First-principles data

With r2SCAN+D4, we obtain for Sb substituting for S (next to 2 Ac, 1 La and 3 Rb) in Rb2AcLaS4 (P2/m) (1 in 16) a substitution energy of 4.0 eV. Calculations on the (11-20) surface of Fe (No. 191) (5.7 Å thin film) with MGGAC yield a density of states within about 0.2 eV of the Fermi level of 0.844 states/eV per atom, a spin polarisation near the Fermi level of -71.06 % and a largest spin moment on one atom of 2.867 μB. With PBEsol, we obtain for Ca2RhN2 (I4/mmm) a formation energy of -0.7 eV/atom. Calculations on a substitutional vanadium impurity at the Ti site (site 1 of 2) in TiSi3C4 (No. 156) (doped with 12.5% vanadium) with LDA yield a net spin moment of the cell of 0.969 μB and a largest spin moment on one atom of 0.260 μB. With HISS+SOC, we obtain for the (11-20) surface of Ni2Ga2Al (No. 164) (8.0 Å thin film) a density of states within about 0.2 eV of the Fermi level of 0.312 states/eV per atom. Calculations on CoCu2Al4 (No. 8) with PBEsol yield a shortest distance between two atoms of 2.424 Å. With HSE06, we obtain for the (10-10) surface of SrAu6Si (No. 166) (5.8 Å thin film) a calculated band gap of 0.0 eV. With PBEsol, we obtain for C substituting for N (next to 5 Ti and 1 Zr) in HfZr3Ti4N4 (Pm) (1 in 8) a density of states within about 0.4 eV of the Fermi level of 0.537 states/eV per atom. Calculations on a substitutional Pt impurity at the Au site (site 1 of 3) in ScAu3O6 (No. 2) (1 of 9 replaced) with TM (remark: doubtful: it includes the strain energy of another functional's geometry) yield a substitution energy of -0.4 eV. Calculations on the (100) surface of NpAsS (No. 129) (7.6 Å thin film) with r²SCAN yield a spin polarisation near the Fermi level of 91.49 % and a largest spin moment on one atom of 3.969 μB. With PBEsol, we obtain for Au5AgZn4 (No. 123) a formation energy of -0.2 eV/atom. Calculations on a neutral vacant Ca site in Ca2Ni4InSi3 (No. 115) (30-atom supercell, referenced to the pure elements) with HSE06 (remark: doubtful: it includes the strain energy of another functional's geometry) yield a formation energy of 3.5 eV.